A15 Nb₃Sb
functional: DFT (PBEsol)
electronic DOS in a window of about ±0.2 eV centered on the Fermi energy: 0.576 states/eV per atom
G_H: 90.87 GPa
VRH-averaged elastic modulus E: 234.9 GPa
C11: 340.5 GPa
C12: 112.7 GPa
C44: 78.11 GPa

Nb4B2SnAs (space group P-6m2)
functional: r2SCAN meta-GGA
electronic DOS in a window of about ±0.2 eV centered on the Fermi energy: 0.379 states/eV per atom

CuNiRhHf (space group Pmmm), -0.8% (001) biaxial strain
functional: DFT (PBEsol)
electronic DOS in a window of about ±0.2 eV centered on the Fermi energy: 0.299 states/eV per atom
Fermi velocity averaged over the Fermi surface: 2.831 10⁵ m/s
strain energy: 1.717 meV per atom
average in-plane stress (tensile positive): -2.599 GPa

PdTiGe (space group P6₃/mmc)
functional: DFT (PBEsol)
remark: doubtful
electronic DOS in a window of about ±0.2 eV centered on the Fermi energy: 0.764 states/eV per atom

isoferroplatinum (Pt₃Fe)
functional: r2SCAN+rVV10
remark: not the ground state
electronic DOS in a window of about ±0.2 eV centered on the Fermi energy: 0.751 states/eV per atom
Fermi velocity averaged over the Fermi surface: 4.205 10⁵ m/s
spin polarization P close to the Fermi level: -25.63 %
highest spin magnetic moment among all atomic sites: 3.514 μB
experimental value: ordered moment 3.3 μB (Cu3Au type, for Fe, 0 K, saturation moment)

Al₃Ni₂CoZr₃ (space group P-62m)
functional: r2SCAN meta-GGA
electronic DOS in a window of about ±0.2 eV centered on the Fermi energy: 0.630 states/eV per atom

Sn₂Ag₂LaSr (space group P-3m1), with the lattice vectors of SrLaAg₂Ge₂
functional: DFT-LDA
electronic DOS in a window of about ±0.2 eV centered on the Fermi energy: 0.587 states/eV per atom

CaYSbS (space group R3m)
functional: LDA (VWN)
electronic DOS in a window of about ±0.2 eV centered on the Fermi energy: 0.107 states/eV per atom

Mo₄RuNb (space group Cmm2)
functional: r2SCAN meta-GGA
electronic DOS in a window of about ±0.2 eV centered on the Fermi energy: 0.710 states/eV per atom
spin polarization P close to the Fermi level: -3.68 %
highest spin magnetic moment among all atomic sites: 1.020 μB

CuPO2 (space group I-42d), on the lattice of CuBO2
functional: HISS
electronic DOS in a window of about ±0.2 eV centered on the Fermi energy: 0.275 states/eV per atom

HgCa₂NP (space group P4/mmm)
functional: HSE06 hybrid DFT
electronic DOS in a window of about ±0.2 eV centered on the Fermi energy: 0.077 states/eV per atom
G_H: 46.81 GPa
VRH-averaged elastic modulus E: 115.9 GPa
C11: 138.0 GPa
C12: 29.45 GPa
C13: 43.61 GPa

Pt₇Mn (space group Fm-3m)
functional: TPSS
remark: not the ground state
electronic DOS in a window of about ±0.2 eV centered on the Fermi energy: 1.212 states/eV per atom
spin polarization P close to the Fermi level: 3.04 %
highest spin magnetic moment among all atomic sites: 4.018 μB

In₂CuAgNi₂ (space group P3m1), -3% (11-20) biaxial strain
functional: DFT-LDA
electronic DOS in a window of about ±0.2 eV centered on the Fermi energy: 0.451 states/eV per atom
average in-plane stress (tensile positive): -7.611 GPa

copper aluminum telluride (space group R3m), uniaxially strained by +4.5% along [1-100]
functional: r2SCAN-L
electronic DOS in a window of about ±0.2 eV centered on the Fermi energy: 0.104 states/eV per atom
strain energy: 9.634 meV per atom
longitudinal stress in uniaxial tension (+) or compression (−): 2.640 GPa

VBaN₃ (space group Cmcm), at 8 GPa
functional: DFT (PBEsol)
electronic DOS in a window of about ±0.2 eV centered on the Fermi energy: 0.235 states/eV per atom

CuAuSrGe₂ (space group I-4m2), +1.5% (001) biaxial strain
functional: MS-B86bl
electronic DOS in a window of about ±0.2 eV centered on the Fermi energy: 0.317 states/eV per atom
strain energy: 2.907 meV per atom
average in-plane stress (tensile positive): 1.801 GPa

AlNi₂ (space group I4/mcm), at 8 GPa
functional: DFT-LDA
electronic DOS in a window of about ±0.2 eV centered on the Fermi energy: 0.566 states/eV per atom

AlGa₂Ni₂ (space group P-3m1), -0.5% (0001) biaxial strain
functional: HSE06 hybrid DFT
electronic DOS in a window of about ±0.2 eV centered on the Fermi energy: 0.209 states/eV per atom
strain energy: 0.655 meV per atom
average in-plane stress (tensile positive): -1.587 GPa

Al₆VHf (space group P4/mmm)
functional: DFT-LDA
electronic DOS in a window of about ±0.2 eV centered on the Fermi energy: 0.284 states/eV per atom

LaMg₄ (space group I4/m)
functional: DFT (PBEsol)
electronic DOS in a window of about ±0.2 eV centered on the Fermi energy: 0.493 states/eV per atom
G_H: 21.51 GPa
VRH-averaged elastic modulus E: 54.03 GPa
C11: 64.98 GPa
C12: 26.38 GPa
C13: 17.65 GPa

AlCu₂Ni (space group P4/mmm)
functional: PBEsol+SOC
electronic DOS in a window of about ±0.2 eV centered on the Fermi energy: 0.475 states/eV per atom
Fermi velocity averaged over the Fermi surface: 5.356 10⁵ m/s

Cu3Au-type Mn₃Ge
functional: r2SCAN meta-GGA
remark: doubtful
electronic DOS in a window of about ±0.2 eV centered on the Fermi energy: 0.610 states/eV per atom
Fermi velocity averaged over the Fermi surface: 2.890 10⁵ m/s
spin polarization P close to the Fermi level: -42.61 %

Ti2AlN (space group P63/mmc)
functional: HSE06 hybrid DFT
electronic DOS in a window of about ±0.2 eV centered on the Fermi energy: 0.364 states/eV per atom

WGeSi (space group C2/m)
functional: OFR2
electronic DOS in a window of about ±0.2 eV centered on the Fermi energy: 0.136 states/eV per atom

V₃B₄ (space group Immm), with the lattice vectors of Mo₃B₄
functional: DFT (PBEsol)
electronic DOS in a window of about ±0.2 eV centered on the Fermi energy: 0.488 states/eV per atom

NiPdSi₂ (space group Pmc2₁)
functional: rev-vdW-DF2
electronic DOS in a window of about ±0.2 eV centered on the Fermi energy: 0.254 states/eV per atom

V₂B₃ (space group Cmcm), uniaxially strained by +2% along [100]
functional: DFT (PBEsol)
electronic DOS in a window of about ±0.2 eV centered on the Fermi energy: 0.400 states/eV per atom
strain energy: 4.626 meV per atom
longitudinal stress in uniaxial tension (+) or compression (−): 8.899 GPa

W₂VHf (space group Cmmm)
functional: BEEF-vdW
electronic DOS in a window of about ±0.2 eV centered on the Fermi energy: 1.019 states/eV per atom
Fermi velocity averaged over the Fermi surface: 3.978 10⁵ m/s

YMg₂As₂ (space group P-3m1)
functional: MS-PBEl
electronic DOS in a window of about ±0.2 eV centered on the Fermi energy: 0.322 states/eV per atom

In₂Zn₂RhPdTi₂ (space group P-4m2)
functional: DFT (PBEsol)
electronic DOS in a window of about ±0.2 eV centered on the Fermi energy: 0.323 states/eV per atom

CuGeP₂ (space group I-42d)
functional: r2SCAN meta-GGA
electronic DOS in a window of about ±0.2 eV centered on the Fermi energy: 0.491 states/eV per atom

platinum trifluoride (space group R-3c)
functional: HSE06 hybrid DFT
remark: doubtful: it relaxed to a cell whose proportions differ from the given one's by over 8%
electronic DOS in a window of about ±0.2 eV centered on the Fermi energy: 0.334 states/eV per atom